Calculated properties

We ran r2SCAN+rVV10 on the band of the Si-O stretch of OH bonded to Si (mixed with the bend of OH bonded to Si; the higher in wavenumber of 2 such; one mode per cell) at the reacting site after the step O-H* + SiMe3Cl → O-SiMe3* + HCl on amorphous SiO2 with 4.1 OH per nm² (1.5 nm² cell) (remark: such values missed their lab check in r2SCAN+rVV10; one small patch, and a learned potential made the glass; the product may have lower forms) and found that its harmonic wavenumber is 993 cm-1. When the O_C-V_Si associate in 3C-SiC (3C polytype, charge -1, spin 1/2, about Cs symmetry, nucleus: C with 4 Si at 1.88 to 1.91 Å, 2.93 Å from the atom with the most spin) is calculated with HSE06 hybrid DFT, the isotropic ¹³C hyperfine coupling a is 15.7 MHz, the axial ¹³C hyperfine coupling b (A∥ = a + 2b) is 3.40 MHz, the net spin on the atom (in its Voronoi cell) is 0.031 electrons, the net s spin on the atom (in its PAW sphere) is 0.003 electrons and the net p spin on the atom (in its PAW sphere) is 0.017 electrons.